DFT results

Crystal  Space group  Case  Method  Energy relative to the unstrained cell [meV/atom]  Uniaxial stress, positive in tension [GPa]
Ba2ScTaO6  P4/mmm  uniaxial strain ∥ [001]: -0.5%  PBEsol  0.312  -1.244